{"compound": "LaMg3Sb3", "space_group": "R-3", "system": "electrons", "method": "r2SCAN+SOC", "remark": "The undoped crystal's own electrons and holes change the coefficient by 10 μV/K or more up to 10¹⁸ per cm³ at 900 K, and the second set's often at heavier doping and lower temperature too. Those values hang on the gap, and on giving electrons and holes the same relaxation time. r2SCAN usually makes a gap too narrow. HSE06 gives these bands a gap of 0.97 eV", "Seebeck coefficient at 300 K (doping 1e+18 per cm³) [μV/K]": -619, "Seebeck coefficient at 300 K (doping 1e+19 per cm³) [μV/K]": -421, "Seebeck coefficient at 300 K (doping 1e+20 per cm³) [μV/K]": -227, "Seebeck coefficient at 300 K (doping 1e+21 per cm³) [μV/K]": -54}
{"compound": "H4 Rb2 Zn1", "space_group": "Pnma", "system": "conduction electrons", "method": "HSE06+SOC", "Seebeck coefficient at 300 K (doping 1e+18 per cm³) [μV/K]": -573, "Seebeck coefficient at 300 K (doping 1e+19 per cm³) [μV/K]": -377, "Seebeck coefficient at 300 K (doping 1e+20 per cm³) [μV/K]": -193, "Seebeck coefficient at 300 K (doping 1e+21 per cm³) [μV/K]": -48}